{"compound": "CdHfO3", "space_group": "R3", "system": "R3 ordering, 88% unlike pairs", "method": "r2SCAN", "total-energy difference E − E(ordered R-3) [meV atom⁻¹]": 29.15}
{"compound": "WTeO6", "space_group": "P-3", "method": "HSE06", "remark": "doubtful: it includes the strain energy of another functional's geometry", "total-energy difference E − E(ordered R-3) [meV atom⁻¹]": 1.553}
{"compound": "MgRhF6", "space_group": "P-3", "method": "PBEsol", "remark": "doubtful", "total-energy difference E − E(ordered R-3) [meV atom⁻¹]": 164.2}
{"compound": "Ti3V3MoCo", "space_group": "Fmmm", "method": "LDA", "remark": "doubtful: it includes the strain energy of another functional's geometry", "total-energy difference E − E(ordered R-3) [meV atom⁻¹]": 14.33}
{"compound": "ZnSnCl6", "space_group": "P-3", "method": "HSE06", "total-energy difference E − E(ordered R-3) [meV atom⁻¹]": -10.48}
{"compound": "CuSbF6", "space_group": "P-3m1", "method": "PBEsol", "remark": "doubtful", "total-energy difference E − E(ordered R-3) [meV atom⁻¹]": 116.2}
{"compound": "MgTiCl6", "space_group": "P-3", "method": "MS2", "remark": "doubtful: it includes the strain energy of another functional's geometry", "total-energy difference E − E(ordered R-3) [meV atom⁻¹]": -23.48}
{"compound": "ZnIrBr6", "space_group": "P3", "method": "SG4", "remark": "doubtful: it includes the strain energy of another functional's geometry", "total-energy difference E − E(ordered R-3) [meV atom⁻¹]": -7.906}
{"compound": "NiAgSn6", "space_group": "P-3", "method": "HSE06", "remark": "doubtful: it includes the strain energy of another functional's geometry", "total-energy difference E − E(ordered R-3) [meV atom⁻¹]": 30.52}
{"compound": "CdIn2SiO6", "space_group": "R3", "system": "R3 order with 65% unlike pairs", "method": "r2SCAN", "total-energy difference E − E(ordered R-3) [meV atom⁻¹]": -22.98}
{"compound": "CdLa2MnO6", "space_group": "R3", "system": "R3 ordering, 57% unlike pairs", "method": "HISS", "remark": "doubtful: it includes the strain energy of another functional's geometry", "total-energy difference E − E(ordered R-3) [meV atom⁻¹]": 72.86}
{"compound": "InTlF6", "space_group": "P3", "method": "B1WC", "remark": "doubtful: it includes the strain energy of another functional's geometry", "total-energy difference E − E(ordered R-3) [meV atom⁻¹]": -1.059}
{"compound": "CdSnBr6", "space_group": "P3", "method": "PBEsol+D3", "remark": "doubtful: it includes the strain energy of another functional's geometry", "total-energy difference E − E(ordered R-3) [meV atom⁻¹]": 30.15}
{"compound": "GeIrF6", "space_group": "P3", "method": "PBEsol", "remark": "doubtful: the cells may differ in a second way, such as a distortion that only some of them made, so their differences needn't come from the stated change", "total-energy difference E − E(ordered R-3) [meV atom⁻¹]": -53.83}
{"compound": "NiRhF6", "space_group": "P-3", "method": "r2SCAN", "remark": "doubtful", "total-energy difference E − E(ordered R-3) [meV atom⁻¹]": 47.15}